HSEsol predicts that Au2CaSi2 [I4/mmm, no. 139] has a calculated band gap of 0.0 eV.